DFT results

| formula | space group | method | result |
|---|---|---|---|
| tialite (aluminum titanate) | - | r2SCAN+D3(BJ) | total (electronic + ionic) dielectric constant 13.8 |
| BeZnPb2As4 | I-4 | r²SCAN | DOS within ~0.4 eV of E_F 0.072 states/eV per atom; Γ-point frequency of the computational cell's topmost phonon branch 495.6 cm⁻¹ |
| Cr3B4 | Immm | vdW-DF-cx | DOS within ~0.2 eV of E_F 0.643 states/eV per atom |
| Pb3CdTe4 | Pmmm | HSE06 | E_form -0.44 eV/atom |